Simulation summary

Q: What does rev-vdW-DF2 give for the band of the O-H stretch of OH bonded to Zr (the highest in wavenumber of 3 such; one mode per cell) at the reacting site before the step Zr-O-H* + Hf(NMe2)4 → Zr-O-Hf(NMe2)3* + HNMe2 (earlier: ZrCl4 binds at O-H and loses Cl as HCl, then H2O replaces the grafted group's Cl with OH, releasing HCl (three times)) on α-cristobalite SiO2(101) surface with 4.9 single silanol groups per nm² (slab model with a cell area of 1.6 nm²) (remark: not checked against measurements)?
A: The infrared intensity (per cell, field normal to the surface) is 120 km/mol.